Calculated properties

[CHGNet 0.3.0+D3(BJ) (machine-learned potential)] Ga5 In2 P1 Sb6 (space group No. 160), uniaxial [0001] strain of +2.4% (remark: doubtful: it relaxed to a cell whose proportions differ from the given one's by over 8%): volume per atom = 28.2 A^3/atom
[SCAN] S3 Sn2 Te1 (space group No. 156), uniaxial [1-100] strain of +1.5%: electronic density of states near the Fermi level (within about 0.2 eV) = 0.235 states/eV per atom
[DFT-PBEsol] Hf2MnCo3 intermetallic (space group No. 166), (0001) in-plane biaxial strain of -0.5%: magnetization M = 0.40 μB/atom
[MS-B86bl] Co5Pd4 (space group I4/mmm): magnetization M = 1.19 μB/atom
[DFT-PBEsol] Zr5Ni2Pt (space group P-4m2): calculated VBM–CBM gap = 0.00 eV
[PBEsol+DMFT] chromium tungsten nitride (CrWN2) (space group No. 8), (001) in-plane biaxial strain of -1.5%: highest long-lived on-site d-electron moment in the paramagnetic (PM) phase = 2.062 μ_B, largest instantaneous d-shell magnetic moment = 2.612 μ_B
[PBEsol+D3(BJ)] Ag2Cd2InGa intermetallic (space group No. 6): electronic density of states near the Fermi level (within about 0.2 eV) = 0.309 states/eV per atom
[DFT-PBEsol] copper indium gallium telluride (CuInGaTe4) (space group No. 16): electronic density of states near the Fermi level (within about 0.2 eV) = 0.552 states/eV per atom